First-principles data

* GdGa2 (P6/mmm, no. 191), element: Ga, temperature: 1000, vacancies: 2: PET-OMat, by classical dynamics log10 of the Ga tracer diffusion coefficient (or its upper bound) at 1000 K with 2% Ga vacancies, from MD with a universal interatomic potential -6.88 cm²/s, Arrhenius activation energy of gallium diffusivity with 2% of gallium sites unoccupied from MD simulations using a foundation potential 0.35 eV